Crystal; System; Functional; Remark; Shortest F(adsorbate)-Ta(surface) bond length [Å]
MoF6 on clean Ta-terminated θ-TaN(0001); coverage 1.12 per nm², intact; rev-vdW-DF2; "partly dissociated, with a bond stretched by over 18%; the surface is metastable, as it has a lower form; at best metastable, as a reacted form is lower in r2SCAN+rVV10"; 1.99